iron nickel selenide FeNiSe$_{4}$ in C2/m, 2D slab, 2-layer | HSE06 hybrid DFT | N(E) within ~0.2 eV of E$_{F}$ 0.252 states/eV per atom | electron spin polarization in an energy window around E$_{F}$ 77.15 % | largest atomic spin magnetic moment 2.644 Bohr magnetons
intermetallic MgMnAu$_{2}$ in P4/mmm, (110) surface plane, 9.1 Å slab | BLYP | N(E) within ~0.2 eV of E$_{F}$ 0.516 states/eV per atom | electron spin polarization in an energy window around E$_{F}$ -31.91 % | largest atomic spin magnetic moment 4.064 Bohr magnetons
intermetallic TiAu$_{3}$Zn$_{3}$ in R$\bar{3}$, (0001) surface plane, 12.0 Å slab | r2SCAN meta-GGA | N(E) within ~0.2 eV of E$_{F}$ 0.374 states/eV per atom | electron spin polarization in an energy window around E$_{F}$ 23.93 % | largest atomic spin magnetic moment 1.067 Bohr magnetons
intermetallic Nb$_{3}$Rh$_{7}$ in C2/m, (100) surface plane, 20.6 Å slab | DFT-LDA | N(E) within ~0.2 eV of E$_{F}$ 0.727 states/eV per atom
intermetallic BaLa$_{2}$Pt in R$\bar{3}$m, (11$\bar{2}$0) surface plane, 6.3 Å slab | HISS | N(E) within ~0.2 eV of E$_{F}$ 1.534 states/eV per atom
magnesium hafnium nitride MgHf$_{3}$N in Cmcm, (110) surface plane, 6.3 Å slab | BEEF-vdW | N(E) within ~0.2 eV of E$_{F}$ 1.262 states/eV per atom
hafnium gold nitride HfAuN, thin film exposing the (010) face, thickness: approx. 10 Å, indexing: ordered cell, substitution: Ag for outermost Au | DFT (PBEsol) (remark: doubtful) | N(E) within ~0.2 eV of E$_{F}$ 0.360 states/eV per atom
intermetallic Ta$_{3}$W$_{2}$Mo$_{2}$ in P$\bar{1}$, (010) surface plane, 11.9 Å slab | DFT (PBEsol) | N(E) within ~0.2 eV of E$_{F}$ 0.728 states/eV per atom
intermetallic W$_{4}$Mo$_{5}$ in I4/mmm | SOGGA | N(E) within ~0.2 eV of E$_{F}$ 0.538 states/eV per atom
intermetallic BaCu$_{2}$Al in R$\bar{3}$m, (10$\bar{1}$0) surface plane, 12.3 Å slab | DFT (PBEsol) (remark: doubtful) | N(E) within ~0.2 eV of E$_{F}$ 0.559 states/eV per atom
iron arsenide FeAs$_{4}$ in C2/m, (001) surface plane, 9.3 Å slab | OFR2 | N(E) within ~0.2 eV of E$_{F}$ 0.544 states/eV per atom
FePt3Ga in C2/c | r2SCAN+rVV10 | N(E) within ~0.2 eV of E$_{F}$ 0.407 states/eV per atom | electron spin polarization in an energy window around E$_{F}$ -24.18 % | largest atomic spin magnetic moment 3.396 Bohr magnetons
BiTeSe$_{4}$ in P2/m, 2D slab, 4-layer | DFT-LDA | N(E) within ~0.2 eV of E$_{F}$ 0.439 states/eV per atom
intermetallic IrNi$_{4}$Zn$_{5}$ in P4/mmm, (110) surface plane, 6.2 Å slab | DFT (PBEsol) (remark: doubtful) | N(E) within ~0.2 eV of E$_{F}$ 0.670 states/eV per atom
intermetallic TaNb$_{2}$W$_{3}$ in P4/mmm, (110) surface plane, 9.1 Å slab | r2SCAN meta-GGA | N(E) within ~0.2 eV of E$_{F}$ 0.763 states/eV per atom
titanium vanadium molybdenum nitride TiVMo$_{2}$N$_{4}$ in P$\bar{6}$m2, (11$\bar{2}$0) surface plane, 7.0 Å slab | WC | N(E) within ~0.2 eV of E$_{F}$ 0.564 states/eV per atom
BaIr2As2 in I4/mmm | DFT-LDA | N(E) within ~0.2 eV of E$_{F}$ 0.560 states/eV per atom
vanadium telluride VTe$_{4}$ in P4/nbm, 2D slab, layer count 1 | r2SCAN+D3(BJ) | N(E) within ~0.2 eV of E$_{F}$ 0.155 states/eV per atom | largest atomic spin magnetic moment 1.808 Bohr magnetons
TlRuTeO$_{6}$ in P312 | mTASK | N(E) within ~0.2 eV of E$_{F}$ 0.212 states/eV per atom | electron spin polarization in an energy window around E$_{F}$ -28.58 % | largest atomic spin magnetic moment 1.411 Bohr magnetons
intermetallic ZrVAg in P4/nmm | r2SCAN meta-GGA | N(E) within ~0.2 eV of E$_{F}$ 0.839 states/eV per atom
intermetallic Rh$_{2}$AgSn$_{2}$, thin film exposing the (100) face, thickness: approx. 11 Å, indexing: ordered cell, substitution: Pd for outermost Rh | DFT-LDA | N(E) within ~0.2 eV of E$_{F}$ 0.518 states/eV per atom
intermetallic RhIn$_{2}$ in I4/mcm, (101) surface plane, 8.6 Å slab | HSE06 hybrid DFT (remark: doubtful: the cells may differ in a second way, such as a distortion that only some of them made, so their differences needn't come from the stated change) | N(E) within ~0.2 eV of E$_{F}$ 0.564 states/eV per atom
intermetallic Nb$_{2}$Co$_{2}$In in P4/mbm | r2SCAN+rVV10 | N(E) within ~0.2 eV of E$_{F}$ 0.694 states/eV per atom
magnesium ruthenium germanide MgRu$_{2}$Ge$_{2}$ in I4/mmm, (100) surface plane, 6.3 Å slab | r2SCAN+SOC | N(E) within ~0.2 eV of E$_{F}$ 0.477 states/eV per atom